Simulation summary

Crystal; System; Method; Remark; Log10 of the uptake rate on Ru(0001) over that on H-terminated cristobalite (150 °C); Log10 of the uptake rate on Ru(0001) over that on H-terminated cristobalite (250 °C); Log10 of the uptake rate on Ru(0001) over that on H-terminated cristobalite (350 °C)
bare Ru(0001) versus α-cristobalite SiO2(101) with 4.9 Si-H per nm²; "initial uptake of tricarbonyl(trimethylenemethane)ruthenium after the inhibitor (dimethylamino)trimethylsilane (100 Pa; a layer with a one-molecule gap in each cell wherever it stays), p_precursor = 10 Pa"; transition-state theory on r2SCAN+rVV10 (no better than guessing on published processes); "this method missed its lab check on sticking probabilities; first steps on ideal surfaces, not a film's selectivity; this approach missed its lab check on selectivity; uptake on H-terminated cristobalite may be too high; uptake on Ru(0001) may be too high"; 21.7; 18.1; 15.7